DFT results

* AlAsSi2 [No. 156]: r2SCAN mean linear thermal expansion at 300 K in the full quasi-harmonic approximation by r2SCAN 3.6 10⁻⁶/K, share of the positive part of the expansion at 300 K that modes with a negative Grüneisen parameter cancel, by r2SCAN 26 %
* FeCo4Ir [P4/mmm]: r2SCAN mean linear thermal expansion at 300 K in the full quasi-harmonic approximation by r2SCAN 7.8 10⁻⁶/K, share of the positive part of the expansion at 300 K that modes with a negative Grüneisen parameter cancel, by r2SCAN 0.00 %, thermal stress on silicon for each kelvin (from the expansion by r2SCAN) 1.94 MPa/K
* AgO2Y [No. 194]: r2SCAN mean linear thermal expansion at 300 K in the full quasi-harmonic approximation by r2SCAN 3.7 10⁻⁶/K, share of the positive part of the expansion at 300 K that modes with a negative Grüneisen parameter cancel, by r2SCAN 37 %
* Hf3TiNi2 [Fd-3m]: r2SCAN mean linear thermal expansion at 300 K in the full quasi-harmonic approximation by r2SCAN 11.6 10⁻⁶/K, share of the positive part of the expansion at 300 K that modes with a negative Grüneisen parameter cancel, by r2SCAN 0.00 %, thermal stress on silicon for each kelvin (from the expansion by r2SCAN) 1.80 MPa/K
* EuPd3Se4 [No. 223]: r2SCAN mean linear thermal expansion at 300 K in the full quasi-harmonic approximation by r2SCAN 9.2 10⁻⁶/K, share of the positive part of the expansion at 300 K that modes with a negative Grüneisen parameter cancel, by r2SCAN 6 %, estimated high-temperature thermal pressure coefficient by r2SCAN 2.35 MPa/K
* Cu4Mn13Al11Te32 [P-4]: r2SCAN+rVV10 mean linear thermal expansion at 300 K in the full quasi-harmonic approximation by r2SCAN 6.4 10⁻⁶/K, share of the positive part of the expansion at 300 K that modes with a negative Grüneisen parameter cancel, by r2SCAN with dispersion forces 30 %
* Mg3O11Ta6 [No. 164]: r2SCAN mean linear thermal expansion at 300 K in the full quasi-harmonic approximation by r2SCAN 5.4 10⁻⁶/K, share of the positive part of the expansion at 300 K that modes with a negative Grüneisen parameter cancel, by r2SCAN 1 %, ratio of the lattice thermal conductivity to the linear expansion at 300 K in r2SCAN 3.31 MW/m
* K6Mg3As4S12 [I-43d]: r2SCAN mean linear thermal expansion at 300 K in the full quasi-harmonic approximation by r2SCAN 11.5 10⁻⁶/K, share of the positive part of the expansion at 300 K that modes with a negative Grüneisen parameter cancel, by r2SCAN 18 %
* Fe3RuS8 [No. 10]: r2SCAN+rVV10 mean linear thermal expansion at 300 K in the full quasi-harmonic approximation by r2SCAN 7.6 10⁻⁶/K, share of the positive part of the expansion at 300 K that modes with a negative Grüneisen parameter cancel, by r2SCAN 0.00 %
* chalcopyrite As2CdSi [No. 122]: r2SCAN mean linear thermal expansion at 300 K in the full quasi-harmonic approximation by r2SCAN 6.0 10⁻⁶/K, share of the positive part of the expansion at 300 K that modes with a negative Grüneisen parameter cancel, by r2SCAN 13 %, lowest thermal expansion in any direction at 300 K by r2SCAN 0.7 10⁻⁶/K, highest thermal expansion in any direction at 300 K by r2SCAN 8.4 10⁻⁶/K, thermal expansion along the least expanding axis at 300 K by r2SCAN 0.7 10⁻⁶/K
* L12 CrNi3: r2SCAN mean linear thermal expansion at 300 K in the full quasi-harmonic approximation by r2SCAN 12.2 10⁻⁶/K, share of the positive part of the expansion at 300 K that modes with a negative Grüneisen parameter cancel, by r2SCAN 0.00 %, product of Young's modulus and the square of r2SCAN's mean linear expansion at 300 K 31.4 J/(m³ K²)
* AlNbO3 [P-6m2]: r2SCAN mean linear thermal expansion at 300 K in the full quasi-harmonic approximation by r2SCAN 5.1 10⁻⁶/K, share of the positive part of the expansion at 300 K that modes with a negative Grüneisen parameter cancel, by r2SCAN 0.00 %, lowest thermal expansion in any direction at 300 K by r2SCAN 2.5 10⁻⁶/K, highest thermal expansion in any direction at 300 K by r2SCAN 9.8 10⁻⁶/K
* CaPtO3 [Cmcm]: r2SCAN mean linear thermal expansion at 300 K in the full quasi-harmonic approximation by r2SCAN 7.6 10⁻⁶/K, share of the positive part of the expansion at 300 K that modes with a negative Grüneisen parameter cancel, by r2SCAN 0.00 %, ratio of the lattice thermal conductivity to the linear expansion at 300 K in r2SCAN 3.58 MW/m
* S5Sc2Zr [No. 12]: r2SCAN mean linear thermal expansion at 300 K in the full quasi-harmonic approximation by r2SCAN 10.9 10⁻⁶/K, share of the positive part of the expansion at 300 K that modes with a negative Grüneisen parameter cancel, by r2SCAN 0.00 %
* CoO2 [No. 58]: r2SCAN mean linear thermal expansion at 300 K in the full quasi-harmonic approximation by r2SCAN 7.1 10⁻⁶/K, share of the positive part of the expansion at 300 K that modes with a negative Grüneisen parameter cancel, by r2SCAN 0.00 %, mismatch of the mean linear thermal expansion from 300 to 1000 K with 11 × 10⁻⁶/K by r2SCAN 1.8 10⁻⁶/K
* B2Fe [No. 191]: r2SCAN mean linear thermal expansion at 300 K in the full quasi-harmonic approximation by r2SCAN 7.8 10⁻⁶/K, share of the positive part of the expansion at 300 K that modes with a negative Grüneisen parameter cancel, by r2SCAN 0.00 %
* HfO6Ta3 [No. 148]: r2SCAN mean linear thermal expansion at 300 K in the full quasi-harmonic approximation by r2SCAN 3.4 10⁻⁶/K, share of the positive part of the expansion at 300 K that modes with a negative Grüneisen parameter cancel, by r2SCAN 10 %
* B2Hf2N [No. 166]: r2SCAN mean linear thermal expansion at 300 K in the full quasi-harmonic approximation by r2SCAN 5.9 10⁻⁶/K, share of the positive part of the expansion at 300 K that modes with a negative Grüneisen parameter cancel, by r2SCAN 0.00 %, lowest thermal expansion in any direction at 300 K by r2SCAN 5.5 10⁻⁶/K, highest thermal expansion in any direction at 300 K by r2SCAN 6.1 10⁻⁶/K
* Cd4Mn5SbTe8 [I-4m2]: r2SCAN+rVV10 mean linear thermal expansion at 300 K in the full quasi-harmonic approximation by r2SCAN 3.7 10⁻⁶/K, share of the positive part of the expansion at 300 K that modes with a negative Grüneisen parameter cancel, by r2SCAN with dispersion forces 66 %
* Hf8Ti3Ta5Al12 [P6mm]: r2SCAN mean linear thermal expansion at 300 K in the full quasi-harmonic approximation by r2SCAN 7.6 10⁻⁶/K, share of the positive part of the expansion at 300 K that modes with a negative Grüneisen parameter cancel, by r2SCAN 0.00 %
* Cu4ZnSn [F-43m]: r2SCAN mean linear thermal expansion at 300 K in the full quasi-harmonic approximation by r2SCAN 28.0 10⁻⁶/K, share of the positive part of the expansion at 300 K that modes with a negative Grüneisen parameter cancel, by r2SCAN 0.00 %
* Ac3Au3Sb4 [No. 220]: r2SCAN mean linear thermal expansion at 300 K in the full quasi-harmonic approximation by r2SCAN 15.6 10⁻⁶/K, share of the positive part of the expansion at 300 K that modes with a negative Grüneisen parameter cancel, by r2SCAN 0.00 %
* Al4InN5 [No. 82]: r2SCAN+rVV10 mean linear thermal expansion at 300 K in the full quasi-harmonic approximation by r2SCAN 3.2 10⁻⁶/K, share of the positive part of the expansion at 300 K that modes with a negative Grüneisen parameter cancel, by r2SCAN with dispersion forces 0.00 %, thermoelastic relaxation strength at 300 K by r2SCAN with dispersion forces 2.30 parts per thousand
* AlInN2 [No. 33]: r2SCAN+rVV10 mean linear thermal expansion at 300 K in the full quasi-harmonic approximation by r2SCAN 3.6 10⁻⁶/K, share of the positive part of the expansion at 300 K that modes with a negative Grüneisen parameter cancel, by r2SCAN with dispersion forces 0.00 %, thermoelastic relaxation strength at 300 K by r2SCAN with dispersion forces 2.56 parts per thousand